Computed values

ZnKSb in No. 187, interstitial H
functional: the study of a defect in HSE06 (on r2SCAN+rVV10's structures)
HSE06 donor charge transition level below the conduction band minimum: 0.99 eV
HSE06 acceptor ionisation energy of the defect, measured from the top of the valence band: 0.26 eV
distance of the deepest charge transition level from the closer band edge, calculated with HSE06: 0.26 eV